Formula	Space group	Functional	Result
HfTaC₂	R3̄m, no. 166	r2SCAN	width of the hyperbolic range of photon energy 0.00 eV; chroma C* 11; lightness L* 58; redness a* 9; yellowness b* -6; least plasma energy over polarisations 6.35 eV
K₆O	I4/mmm, no. 139	r2SCAN	width of the hyperbolic range of photon energy 0.00 eV; chroma C* 18; lightness L* 83; redness a* 2; yellowness b* 18; least plasma energy over polarisations 2.55 eV
Rb₈HfS₄	F4̄3m, no. 216	r2SCAN+rVV10	width of the hyperbolic range of photon energy 0.00 eV; chroma C* 29; lightness L* 32; redness a* -6; yellowness b* 28; share of sunlight that a flat surface absorbs 73 %
MgWC2	R-3m	r2SCAN	width of the hyperbolic range of photon energy 0.00 eV; chroma C* 12; lightness L* 74; redness a* -2; yellowness b* 12; least plasma energy over polarisations 3.98 eV
BaTiSb	P4/nmm	r2SCAN	width of the hyperbolic range of photon energy 0.00 eV; chroma C* 10; lightness L* 65; redness a* 4; yellowness b* 9; share of sunlight that a flat surface absorbs 63 %
BaAg	Cmcm	r2SCAN	width of the hyperbolic range of photon energy 0.00 eV; chroma C* 7; lightness L* 76; redness a* 1; yellowness b* 7; least plasma energy over polarisations 2.99 eV
Pu2C3-type Th₂C₃	-	r2SCAN	width of the hyperbolic range of photon energy 0.00 eV; chroma C* 7; lightness L* 74; redness a* -2; yellowness b* -7; least plasma energy over polarisations 2.23 eV
Bi₅Ir₂O₁₂	C2/m, no. 12	r2SCAN	width of the hyperbolic range of photon energy 0.34 eV; chroma C* 7; lightness L* 51; redness a* 4; yellowness b* -5; share of sunlight that a flat surface absorbs 75 %
Li₃Cd	Pm3̄m, no. 221	r2SCAN	width of the hyperbolic range of photon energy 0.00 eV; chroma C* 0.0; lightness L* 96; redness a* 0.00; yellowness b* 0.0; least plasma energy over polarisations 6.80 eV
Cu₉Al₃Ge	P4̄2m, no. 111	r2SCAN	width of the hyperbolic range of photon energy 0.00 eV; chroma C* 2; lightness L* 84; redness a* 1; yellowness b* 1; least plasma energy over polarisations 3.05 eV